Computed values

monoclinic LaYScAlO₆ (space group P2₁) | r²SCAN | area of the smallest cell lattice-matched to silicon (001) to within 2%: 30 Å² | lattice mismatch strain with Si(001) at the best simple match: 1.0 %